ordered Ga0.5Al0.5N (space group P3m1), +1% uniaxial strain along [0001]; GW (G₀W₀@PBE); calculated band-gap energy: 4.19 eV
BFeNi (space group Ima2), +3.6% biaxial strain in the (001) plane, other dimensions held; DFT (PBEsol); mean NN distance: 2.149 Å; shortest Fe nearest-neighbour distance: 2.164 Å; longest center-to-vertex distance in the Fe coordination polyhedron: 2.804 Å